Calculated properties

crystal, symmetry, method, remark, energy of mixing from SnHg3S4 and SnZn3S4 in the P-43m structure [meV/atom]
Hg2S4SnZn, "P-42m, No. 111", N12, doubtful: the cell and its end members may not have kept one structure, -2.930
HgS4SnZn2, "P-42m, No. 111", r²SCAN+rVV10, doubtful: it includes the strain energy of another functional's geometry, -9.624